Computed values

According to DFT-PBEsol, the AlIrTh (10-10) surface (space group P-62m, no. 189) (12.3 Å thick layer) has a DOS near EF (about ±0.2 eV) of 0.729 states/eV per atom.
According to PET-OMat-S (machine-learned potential), a neutral missing Cu atom (next to 8 Au and 6 Cu) in Cu4Au5Mg (space group P4/mmm, no. 123) (40 atoms per supercell, pure elements as reference) has a defect formation energy of 0.5 eV.
At the hybrid DFT (HSE06) level, the (100) surface of Ba2AgSbO6 (space group I4/m) (11.2 Å film) shows a mean nearest-neighbour distance of 2.096 Å, a slab thickness between the outermost nuclei of 10.56 Å and a shortest interatomic contact of 1.876 Å.
According to DFT (r2SCAN), the RuW5Ta6 (001) surface (space group Immm, no. 71) (20.3 Å thick layer) has an electron work function of 4.8 eV.
At the WC level, the (10-10) surface of Sc3Pt2Sn3 (space group P-62m) (19.3 Å film) shows a DOS near EF (about ±0.2 eV) of 0.505 states/eV per atom.
According to DFT (LDA), a two-dimensional (2D) nanosheet of Sn3S4Se2 (space group C2/m, no. 12) (1 monolayer) has an orientationally averaged effective hole mass (harmonic average) of 0.385 m0.
At the DFT (r2SCAN) level, a neutral missing Ru atom in ordered LaRuGe0.5Si0.5 (space group P4mm, no. 99) (periodic cell with 24 atoms) shows an avg. 1NN radial relaxation around the defect (+ outward, − inward) of -0.054 Å and a largest displacement magnitude among host-lattice atoms of 0.114 Å.
According to hybrid DFT (HSE06), neutral O in an interstitial position in Al9Nb2Ti (space group Fmmm, no. 69) (periodic cell with 36 atoms) has a DOS near EF (about ±0.4 eV) of 0.232 states/eV per atom.